First-principles data

[r2SCAN meta-GGA] NaBe2Ge3P7 (Pmmn, orthorhombic): theoretical density = 3.15 g cm⁻³, formation energy ΔE_cp relative to the most competing phases = 52 meV/atom, crystal binding energy relative to isolated atoms = 3.66 eV per atom